HISS run on Bi2Li2RbK3 in Pm finished: mean electron mass = 0.15 electron masses
PBEsol run on RbCs3Br8 in Cm (remark: doubtful) finished: mean electron mass = 0.76 electron masses
r²SCAN run on Al2PAs in R3m finished: mean electron mass = 0.32 electron masses
r2SCAN+rVV10 run on Zn4S2SeTe in Amm2 finished: mean electron mass = 0.16 electron masses
PBEsol run on Sr2InO3H in I4mm finished: mean electron mass = 0.53 electron masses
mBJ run on In3KF4 in Pm finished: mean electron mass = 0.62 electron masses
r²SCAN run on Li2YAlSeS3 in Pm finished: mean electron mass = 0.45 electron masses
TM run on PtNaRbC2 in P3m1 finished: mean electron mass = 0.22 electron masses